bare Mo(110) versus hydroxylated monoclinic HfO2(-111), with 2.3 terminal OH and 2.3 bridging OH per nm², initial uptake of MoCl5 with no inhibitor, precursor at 10 Pa
functional: transition-state theory on optB88-vdW//r2SCAN+rVV10 (no better than guessing on published processes)
remark: r2SCAN+rVV10 missed its lab check on sticking probabilities; first steps on ideal surfaces, not a film's selectivity; this approach missed its lab check on selectivity; uptake on Mo(110) may be too high; uptake on crystalline HfO2 may be too high
log10 of the uptake rate on Mo(110) over that on crystalline HfO2 (250 °C): 0.0
log10 of the uptake rate on Mo(110) over that on crystalline HfO2 (400 °C): 0.0
log10 of the uptake rate on Mo(110) over that on crystalline HfO2 (550 °C): 0.0